## 2H-AlN, native nitrogen interstitial neighboring a substitutional hafnium impurity at the aluminum site (N_i–Hf_Al), q = 0
r²SCAN results
remark: such values missed their lab check, which had only other elements
initial-state chemical shift of the aluminum 2p binding energy for one atom 2.4 Å from the centre of the defect, referenced to the perfect lattice: -0.14 eV
initial-state chemical shift of the aluminum 2p binding energy for one atom 2.5 Å from the centre of the defect, referenced to the perfect lattice: -0.45 eV
initial-state chemical shift of the aluminum 2p binding energy for one atom 2.9 Å from the centre of the defect, referenced to the perfect lattice: -0.01 eV
initial-state chemical shift of the aluminum 2p binding energy for one atom 3.0 Å from the centre of the defect, referenced to the perfect lattice: -0.44 eV
initial-state chemical shift of the aluminum 2p binding energy for one atom 3.6 Å from the centre of the defect, referenced to the perfect lattice: 0.02 eV
initial-state chemical shift of the aluminum 2p binding energy for one atom 3.8 Å from the centre of the defect, referenced to the perfect lattice: 0.16 eV

## alpha-Al2O3 [R-3c, rhombohedral], substitutional hafnium impurity at the aluminum site neighboring a substitutional fluorine impurity at the oxygen site (Hf_Al–F_O), q = -2
r²SCAN results
remark: such values missed their lab check, which had only other elements
initial-state chemical shift of the aluminum 2p binding energy for one atom 1.9 Å from the centre of the defect, referenced to the perfect lattice: -1.18 eV
initial-state chemical shift of the aluminum 2p binding energy for one atom 2.2 Å from the centre of the defect, referenced to the perfect lattice: -1.80 eV
initial-state chemical shift of the aluminum 2p binding energy for one atom 2.5 Å from the centre of the defect, referenced to the perfect lattice: -1.42 eV
initial-state chemical shift of the aluminum 2p binding energy for one atom 2.7 Å from the centre of the defect, referenced to the perfect lattice: -0.23 eV